First-principles data

compound & space group & system & theory & theoretical VBM–CBM gap [eV] \\
\hline
Co4Ni3Pt & Pmm2 & +2% biaxial strain in the (010) plane, other dimensions held & PBEsol & 0.0 \\
Li2AgSb & Amm2 & - & HSE06 & 0.0 \\